{"compound": "Zr₄Mo₄CN₇", "space_group": "Pm", "method": "WC", "density of states within about 0.4 eV of the Fermi level [states/eV per atom]": 0.417}
{"compound": "Re₂Al", "space_group": "I4/mmm", "method": "SOGGA", "density of states within about 0.4 eV of the Fermi level [states/eV per atom]": 0.428}
{"compound": "Ti₄SiC₂S", "space_group": "P6̄m2", "system": "P dopant on a C site, 1 of 8 replaced", "method": "r²SCAN+D3(BJ)", "density of states within about 0.4 eV of the Fermi level [states/eV per atom]": 0.382}
{"compound": "TaNi2Te2", "space_group": "Pnma", "method": "rVV10", "density of states within about 0.4 eV of the Fermi level [states/eV per atom]": 0.546}